Calculations on Al replacing Si (AlSi) in zircon (ZrSiO4) with HSE06 yield a distance from the Al atom to its nearest neighbour, O (charge 0) of 1.70 Å, a displacement of the Al atom from the lattice site (charge 0) of 0.16 Å, a distance from the Al atom to its nearest neighbour, O (charge -1) of 1.73 Å and a displacement of the Al atom from the lattice site (charge -1) of 0.00 Å.